First-principles data

| Compound | Space group | Method | Formation enthalpy [eV/atom] |
|---|---|---|---|
| K2CuNbS4 | Fddd | GGA-PBEsol | -1.1 |